Computed values

PtAuPb2 (space group R-3m) by WC (remark: doubtful: it includes the strain energy of another functional's geometry) -> energy relative to the P-3m1 structure 128.6 meV/atom